Crystal, Symmetry, System, Functional, Remark, Result
Ti5GeSb2(101) surface, I4/mcm, film thickness 6.9 Å, DFT (LDA), doubtful: it includes the strain energy of another functional's geometry, surface energy σ 1.83 J/m2
RbKAuAs(110) surface, Ama2, film thickness 12.1 Å, DFT-r2SCAN, doubtful: the gap is so narrow that the bands may be crossed or inverted, calculated E_g^dir 0.068 eV
wurtzite ZnTe, P63mc, "Ta substituting for Zn, 1 in 18", DFT (LDA), "doubtful: the moment doesn't fit the electron count, so bands are partly filled on this k-mesh", cell spin magnetic moment 2.75 μ_B; maximum site-projected spin moment 1.812 μ_B
BaZnCdGa2, C2, -, DFT-r2SCAN, -, D(E) averaged from about 0.4 eV below to about 0.4 eV above E_F 0.422 states/eV per atom
GeSiC, Cm, "P_C (site 1 of 2), sublattice concentration 1/12", DFT-r2SCAN, -, unit-cell parameter a 11.42 Å; lattice constant b 3.443 Å; c-axis lattice parameter 4.932 Å; d_avg (doped site to nearest atom) 1.802 Å; atomic volume change ΔΩ/Ω_0 3.130 %
BiNbO4, Cmc21, -, SevenNet-0 (machine-learned potential), -, formation enthalpy -2.09 eV per atom
V4AuAlC2, P-6m2, "neutral Va_C, 32-site supercell, all Δμ = 0 relative to the elemental phases", DFT-r2SCAN, -, formation enthalpy 2.93 eV
PtNb2S4Se2, C2/m, "free-standing 2D crystal, 2 layers thick", rVV10, -, electron work function 5.39 eV
CsCuAs, C2/m, -, HSE12s, -, D(E) averaged from about 0.4 eV below to about 0.4 eV above E_F 0.406 states/eV per atom
Ga3AlP2As2, Pm, "neutral Ga vacancy (site 1 of 3), 32-atom cell", DFT-PBEsol, "doubtful: the moment doesn't fit the electron count, so bands are partly filled on this k-mesh", cell spin magnetic moment 1.856 μ_B; maximum site-projected spin moment 0.211 μ_B
YSc8, I4/mmm, -, DFT-HSE06, -, calculated band-gap energy 0.00 eV
Sr4Ti4O11, Pmm2, "neutral Vac_Sr (site 1 of 4), periodic cell with 38 atoms", DFT-PBEsol, -, D(E) averaged from about 0.4 eV below to about 0.4 eV above E_F 0.223 states/eV per atom; spin polarization ratio near the Fermi energy 23.88 %; cell spin magnetic moment 1.86 μ_B; maximum site-projected spin moment 0.122 μ_B
MgScZnIn, F-43m, "(110) surface, 7.2 Å film", r2SCAN+SOC, -, D(E) averaged from about 0.2 eV below to about 0.2 eV above E_F 0.567 states/eV per atom
Ga2Te5, I4/m, "Re substituting for Ga, 1 in 8", PET-OMat-S (machine-learned potential), -, substitution energy 3.32 eV
BaMgAu2Ga(100) surface, I-4m2, film thickness 8.9 Å, DFT-PBEsol, -, calculated band-gap energy 0.00 eV
Ba2Pd2SeS3, Pm, -, WC, -, V/N 25.8 Å3/atom
RuPtNi2Al2, P4mm, "neutral Pt_Al (8-fold site), periodic cell with 24 atoms", AM05, -, D(E) averaged from about 0.4 eV below to about 0.4 eV above E_F 0.887 states/eV per atom
HRhS2, Pmn21, "sheet, 3 layers", r2SCAN+D3(BJ), -, cleavage energy E_cl 0.40 J/m2
Ba3Cu2O5, -, "thin (010)-oriented layer, thickness: approx. 8 Å, indexing: ordered cell, substitution: Ca for outermost Ba", DFT-HSE06, -, calculated band-gap energy 1.07 eV
Fe2Pt3Al, Cmmm, "(010) surface, 17.5 Å film", DFT-r2SCAN, -, D(E) averaged from about 0.2 eV below to about 0.2 eV above E_F 0.500 states/eV per atom; spin polarization ratio near the Fermi energy -48.38 %; maximum site-projected spin moment 3.309 μ_B
MgVPd14, P4/mmm, "neutral Mg_Pd (site 1 of 5), 32-site supercell, all Δμ = 0 relative to the elemental phases", DFT-r2SCAN, doubtful, formation enthalpy -1.61 eV
Pb6Se5Te, P-3m1, -, PET-OMAD-S (machine-learned potential), -, lowest zone-centre optic mode frequency (negative when imaginary) 26.50 cm-1
Ta2Si, I4/mcm, "Ag substituting for Si, 1 in 8", r2SCAN+SOC, -, D(E) averaged from about 0.4 eV below to about 0.4 eV above E_F 0.530 states/eV per atom
CaZrO3, Cmcm, "(010) surface, 10.3 Å film", DFT-r2SCAN, -, surface energy σ 1.70 J/m2
Sn2Si6C7Ge, Cm, "neutral Vac_Sn (site 2 of 2), periodic cell with 32 atoms", r2SCAN+SOC, -, D(E) averaged from about 0.4 eV below to about 0.4 eV above E_F 0.160 states/eV per atom
Hf3Zr3RhSb2, P31m, -, DFT-PBEsol, -, D(E) averaged from about 0.4 eV below to about 0.4 eV above E_F 0.742 states/eV per atom
FeNi6, R-3, -, MACE-MPA-0 (machine-learned potential), -, G_H 93.17 GPa; aggregate Young's modulus Y (VRH) 242.4 GPa; elastic constant C11 358.2 GPa; elastic constant C12 140.9 GPa; elastic constant C13 113.3 GPa; elastic constant C33 377.1 GPa
Mg2LaSi2, I4/mmm, "neutral La_Mg, periodic cell with 25 atoms", LAK, -, D(E) averaged from about 0.4 eV below to about 0.4 eV above E_F 0.409 states/eV per atom
BaIrPtS2O4, C2, -, DFT-PBEsol, doubtful, V/N 17.3 Å3/atom
SrZn2(10-10) surface, P63/mmc, film thickness 15.0 Å, DFT-HSE06, doubtful: it includes the strain energy of another functional's geometry, surface energy σ 0.50 J/m2
spinel ZnGa2O4, Fd-3m, "Re_Zn, sublattice concentration 1/4", PET-OMat-S (machine-learned potential), -, substitution energy 6.16 eV
In6GaP6Sb, Cm, "neutral Ga_In (site 2 of 6), 42-site supercell, all Δμ = 0 relative to the elemental phases", DFT-r2SCAN, -, formation enthalpy -0.08 eV